DFT results

Crystal & Symmetry & System & Functional & Remark & Result \\
\hline
tetragonal Mg$_4$Pd$_5$Cu & P4/mmm & - & GGA-PBEsol & - & D(E) averaged from about 0.2 eV below to about 0.2 eV above E$_F$ 0.292 states/eV per atom \\
tetragonal ordered Ta$_{0.25}$Nb$_{0.75}$Ru & P4/mmm & - & HSE & doubtful: it includes the strain energy of another functional's geometry & ΔH$_f$ -0.39 eV atom⁻¹ \\
monoclinic V$_2$Pd$_5$ & C2/c & (001) slab, 3.5 Å thick film & PET-OMat-S (machine-learned potential) & - & specific surface energy 1.87 J/m^2 \\
CdNiF4 & Cmmm & - & HSE & - & ΔH$_f$ -2.38 eV atom⁻¹ \\
TaW2Mo & F-43m & (110) surface, 9.0 Å film & r²SCAN & - & computed bandgap 0.00 eV \\
monoclinic Ba$_2$SrCaS$_4$ & P2/m & phosphorus substitutional on sulfur (P$_{\mathrm{S}}$) (next to 3 Ba, 1 Ca and 2 Sr), 1 in every 16 substituted & BEEF-vdW & doubtful: differences from other cells or methods may come from unequal k-meshes, smearings or other settings & highest spin magnetic moment among all atomic sites 0.316 Bohr magnetons \\
trigonal Ti$_3$Mo$_2$Si$_3$C$_8$ & P3m1 & gallium substitutional on silicon (Ga$_{\mathrm{Si}}$) (site 1 of 3), dopant: Ga, 11.1% & HSE & - & D(E) averaged from about 0.4 eV below to about 0.4 eV above E$_F$ 0.246 states/eV per atom \\
Heusler Co$_2$FeSi & - & gallium substitutional on iron (Ga$_{\mathrm{Fe}}$), 1 in every 8 substituted & GGA-PBEsol & - & substitution energy -0.17 eV \\